Calculated properties

Task: estimate the r2SCAN-D4//ωB97X-D3(BJ) result for gaseous Ni(dmap) (name: (1-dimethylamino-2-propoxo)nickel) (remark: not checked against measurements).
Answer: IP_vert 6.31 eV, adiabatic ionization energy (AIE) 6.16 eV and VEA 0.37 eV

Task: estimate the LAK on r2SCAN geometries result for an In atom (bonded to 5 O; to 6 O without the defect; 2.37 Å from the defect) at an O vacancy (charge 0; the missing O was bonded to 1 In and 3 Ga; nearest metals Ga at 1.8 Å, Ga at 2.3 Å, Ga at 2.3 Å, In at 2.4 Å and Ga at 3.6 Å) in amorphous InGaZnO4 (remark: such values missed their lab check, which had only other elements; a learned potential made the glass; it may ionize in a larger cell; the sign means little, as η is near 1).
Answer: quadrupole coupling constant C_Q of ¹¹⁵In -156 MHz

Q: What does HSE06 give for a La-on-Zr substitution in m-ZrO₂ (charge +1, spin 1, about C1 symmetry, nucleus: Zr with 7 O at 2.03 to 2.45 Å, 2.06 Å from the atom with the most spin) (remark: a lower, rearranged state exists)?
A: The quadrupole interaction constant eQV_zz/h for zirconium-91 is 28.9 MHz, the η_Q is 0.42, the Voronoi atomic spin population ρ is -0.016 electrons, the integrated s spin density inside the atomic PAW sphere is -0.003 electrons, the spin-up minus spin-down p occupation in the atom's PAW sphere is -0.001 electrons and the d-projected spin magnetization within the atom's PAW sphere is -0.011 electrons.

Q: What does LAK on r2SCAN geometries give for an O atom (bonded to 2 In and 1 Zn; to 2 In and 2 Zn without the defect; 2.75 Å from the defect) at an O vacancy holding one H (charge +1; as H on metal; the missing O was bonded to 3 In; nearest metals In at 2.0 Å, In at 2.5 Å, Zn at 2.8 Å, In at 2.9 Å and In at 3.3 Å) in amorphous In-Ga-Zn-O (In:Ga:Zn = 4:2:3) (remark: such values missed their lab check; a learned potential made the glass)?
A: The ¹⁷O quadrupolar coupling constant C_Q is 3.59 MHz.